Computed values

compound; case; functional; remark; result
an α-In2Se3-type monolayer of Ga2SSe2 (S-Ga-Se-Ga-Se from the bottom); the polar form is the one with its fourfold metal below, in a form that is polar, but stacked as AbBaC, on its own relaxed lattice; PBEsol; not checked against measurements; energy difference ΔE with respect to the polar phase 4.53 meV per 5-atom cell
monolayer of AlGaSe3 adopting the α-In2Se3 structure, layer sequence Se–Ga–Se–Al–Se from top to bottom; the polar form is the one with its fourfold metal below, lowest form kept from a search in a 2×2 cell, on the polar form's lattice, space group P1; r2SCAN+rVV10; "not checked against measurements; only roughly relaxed, and may have returned to the polar or another known form"; "energy difference ΔE with respect to the polar phase -130.00 meV per 5-atom cell; magnitude of the dipole potential step across it 0.61 V; thickness between the outermost atomic planes 6.49 Å"
monolayer Ga2O3 in the α-In2Se3 structure; in a form with sixfold metals and the middle anion off-centre, on its own relaxed lattice; PBEsol; not checked against measurements; energy difference ΔE with respect to the polar phase 50.75 meV per 5-atom cell
1L In2SSe2 (α-In2Se3 prototype, bottom→top S-In-Se-In-Se); the polar form is the one with its fourfold metal below, in a form with sixfold metals and the middle anion centred (AbCaB), on the polar form's lattice; LDA; not checked against measurements; energy difference ΔE with respect to the polar phase -19.19 meV per 5-atom cell
monolayer of AlInSe3 adopting the α-In2Se3 structure, layer sequence Se–In–Se–Al–Se from top to bottom; the polar form is the one with its fourfold metal below, in a form that is polar, but stacked as AbBaC, on the polar form's lattice; r2SCAN+rVV10; not checked against measurements; energy difference ΔE with respect to the polar phase -3.56 meV per 5-atom cell
α-In2Se3-type monolayer of AlInS2Se with S-Al-Se-In-S stacking from the bottom; the polar form is the one with its fourfold metal below, in a form that is polar, but stacked as AbBaC, on its own relaxed lattice; PBEsol; not checked against measurements; energy difference ΔE with respect to the polar phase -12.94 meV per 5-atom cell
α-In2Se3-type monolayer of AlGaS2Se with S-Al-Se-Ga-S stacking from the bottom; the polar form is the one with its fourfold metal below, in a form with the polarity reversed, on its own relaxed lattice; PBEsol; not checked against measurements; energy difference ΔE with respect to the polar phase -401.21 meV per 5-atom cell
α-In2Se3-type Al2S2Se monolayer ordered S-Al-S-Al-Se upward; the polar form is the one with its fourfold metal below, in a form with sixfold metals and the middle anion off-centre, on the polar form's lattice; LDA; not checked against measurements; energy difference ΔE with respect to the polar phase 84.27 meV per 5-atom cell
α-In2Se3-type monolayer of AlGaSeTe2 with Te-Al-Se-Ga-Te stacking from the bottom; the polar form is the one with its fourfold metal below, in a form with sixfold metals and the middle anion centred (AbCaB), on its own relaxed lattice; r2SCAN; "not checked against measurements; the gap closes away from the polar form, so it's sensitive to the k-mesh; the polar form is unstable"; energy difference ΔE with respect to the polar phase 447.52 meV per 5-atom cell
monolayer of AlInTe3 adopting the α-In2Se3 structure, layer sequence Te–In–Te–Al–Te from top to bottom; the polar form is the one with its fourfold metal below, in a form with sixfold metals and the middle anion centred (AbCaB), on its own relaxed lattice; LDA; "not checked against measurements; the gap closes away from the polar form, so it's sensitive to the k-mesh"; energy difference ΔE with respect to the polar phase -0.11 meV per 5-atom cell
monolayer In2O3 in the α-In2Se3 structure; in a form that is polar, but stacked as AbBaC, on the polar form's lattice; PBEsol; not checked against measurements; energy difference ΔE with respect to the polar phase -1.01 meV per 5-atom cell
an α-In2Se3-type monolayer of AlGaSSe2 (Se-Al-S-Ga-Se from the bottom); the polar form is the one with its fourfold metal below, in a form that is polar, but stacked as AbBaC, on the polar form's lattice; r2SCAN+rVV10; "not checked against measurements; the polar form has no barrier to reversal"; energy difference ΔE with respect to the polar phase 1.85 meV per 5-atom cell
α-In2Se3-type monolayer of GaInSeTe2 with Te-Ga-Se-In-Te stacking from the bottom; the polar form is the one with its fourfold metal below, in a form with sixfold metals and the middle anion centred (AbCaB), on its own relaxed lattice; PBEsol; "not checked against measurements; the gap closes away from the polar form, so it's sensitive to the k-mesh"; energy difference ΔE with respect to the polar phase 466.36 meV per 5-atom cell
an α-In2Se3-type monolayer of Al2Se2Te (Se-Al-Se-Al-Te from the bottom); the polar form is the one with its fourfold metal below, in a form with the polarity reversed, on its own relaxed lattice; LDA; "not checked against measurements; the gap closes away from the polar form, so it's sensitive to the k-mesh"; energy difference ΔE with respect to the polar phase 81.70 meV per 5-atom cell
monolayer Al2Se3 in the α-In2Se3 structure; in a form with sixfold metals and the middle anion centred (AbCaB), on the polar form's lattice; PBEsol; not checked against measurements; energy difference ΔE with respect to the polar phase 119.89 meV per 5-atom cell
α-In2Se3-type monolayer of AlInSSe2 with Se-Al-S-In-Se stacking from the bottom; the polar form is the one with its fourfold metal below, in a form with the polarity reversed, on its own relaxed lattice; PBEsol; not checked against measurements; energy difference ΔE with respect to the polar phase 139.92 meV per 5-atom cell